Computed values

Within r2SCAN+rVV10, a chromium dopant on an antimony site (Cr_Sb) in orthorhombic diantimony triselenide [#62] (on the 4c site with 5 Se neighbours at a mean 2.84 Å) (remark: this charge state isn't settled) is found to have a d_min(Cr–Se), q = 0 of 2.42 Å, a displacement of Cr from the lattice site in charge state 0 of 0.41 Å, a d_min(Cr–Se), q = -1 of 2.60 Å and a displacement of Cr from the lattice site in charge state -1 of 0.38 Å.